## *N₂O → *NO + *N on PF₃*-precovered Ir(111), 2.9 PF₃* nm⁻², slab area 1.03 × 10⁻¹⁴ cm² per cell
RPBE//rev-vdW-DF2 results
remark: the barrier may be too high, as the path starts above the reactants' lowest state; the saddle has no imaginary mode on a rigid slab; an earlier saddle may be higher
reverse activation barrier from the separately adsorbed products: 1.62 eV
energy of the transition state relative to the gas-phase reactant: 0.80 eV
energy of the transition state less that on the clean surface, both relative to the gas: 0.22 eV

## transition state in the aqueous cleavage of the Ti-O bond of Ti(OH)3-OTi(OH)3 (a cluster model of TiO2) by water (helped by NH3), 3 further explicit waters, etchant at 1 mol/L, hydrolysis; at this point: Ti-O breaks
ωB97M-V/SMD//B3LYP-D4 results
Ti-O Wiberg bond order (bond to the leaving group): 0.06

## a shorted capacitor of polar (Pca21) Hf0.5Zr0.5O2 (001) between Ti-ended TiN(111) electrodes, 8 cation planes thick, ordered alloy, rock-salt TiN strained to fit the film, abrupt single-domain model, polarization counted from cubic fluorite, with Y in place of all the outermost cations and 1/2 O removed for each outermost cation at its top interface, at the bottom electrode
LDA on r2SCAN+rVV10 geometries results
remark: the same calculation in r2SCAN+rVV10 missed its lab check; includes any change in the interface's bonding
change in the electron barrier on polarization switching (pointing away from the electrode minus toward it): 0.39 eV

## (111)-oriented TiN with one NH on every N site of the next growth layer, Cl atom (bonded to Al; accepting 2 H bonds from N) of intact adsorbed AlMe2Cl, surface concentration Γ = 1.08 nm⁻²
r2SCAN ΔSCF on r2SCAN+rVV10 geometries results
remark: not checked against measurements; an idealized termination; a bond of the surface opens; the hole is probably overscreened in this small cell
core-level Cl 2p3/2 binding-energy shift (relative to Cl bonded to Al in gaseous AlMe2Cl, after adding the adsorbate-free surface's work function): -4.08 eV
final-state (screening) part of the Cl 2p3/2 shift (relative to Cl bonded to Al in gaseous AlMe2Cl, after adding the adsorbate-free surface's work function): -1.83 eV

## an extra Sn atom in amorphous Zr2Al2O7, charge +4, Fermi level at mid-gap, mean over cells' lowest sites
DD-PBE0 on r2SCAN geometries results
remark: not checked against measurements; a learned potential made the glass
solution energy (against a free Sn atom): -2.46 eV

## amorphous InGaZnO4 of low density (5.24 g/cm³), O atom (of a hydroxyl; neighbours In at 2.02 Å (which has 4 O), In at 2.12 Å (5 O); H at 0.996 Å; 1.0 Å from the defect) at interstitial H (charge +1; as a hydroxyl; nearest metals Zn at 2.4 Å, In at 2.5 Å, In at 2.7 Å, In at 2.7 Å and Zn at 3.6 Å), 1 eV broadening, energy scale calibrated to ZnO's measured peak
r2SCAN with a full core hole results
remark: such values missed their lab check; a learned potential made the glass
onset of the O K-edge absorption (where the cross-section reaches 0.25 Mb): 532.68 eV
centroid of the O K-edge absorption (over 528 to 548 eV): 539.62 eV
peak energy of the O K-edge absorption (1st of 2 peaks): 534.0 eV
peak energy of the O K-edge absorption (2nd of 2 peaks): 539.4 eV

## Zn–O scission by H₂PO₄⁻(aq) in a cluster model of In, Ga, Zn or Sn oxide such as IGZO or ITO (Zn(OH)(H₂O)₂–OZn(OH)(H₂O)₂), 3 additional explicit H₂O, etchant at 1 mol L⁻¹, path starting with binding of the new group at the metal center
ωB97M-V/C-PCM//B3LYP-D4 results
remark: this method missed its lab check; includes the metal's uptake of water; the metal may hold too few waters; forms with a further bridge, which can be much lower, were left out
Gibbs energy of the first transition state relative to the separated reactants (Zn-O forms, 25 °C): -29.8 kJ/mol
Gibbs energy of the second intermediate relative to the separated reactants (with the bond whole and a new group other than water on the metal, 25 °C): -24.1 kJ/mol
Gibbs energy of the third transition state relative to the separated reactants (Zn-O breaks, 25 °C): -16.3 kJ/mol

## hydrogen-free a-SiOC containing 9 at.% carbon (Si₄₂C₁₀O₆₄ cell), reaction Si-O + H2S → Si-SH + H-O of one molecule with one Si-O bond, one representative site, d(Si–O) = 1.63 Å, ∠Si–O–Si = 134°, attacked Si bound to 4 O, leaving O to 2 Si
PBE0-D3(BJ) on r2SCAN+rVV10 geometries results
remark: the glass is a bond-switching model
calculated gap of the cell at Γ (before the molecule comes): 7.16 eV
calculated gap of the cell at Γ (with the molecule beside it, before it reacts): 5.85 eV
calculated gap of the cell at Γ (at the transition state): 6.25 eV
calculated gap of the cell at Γ (in the product): 6.24 eV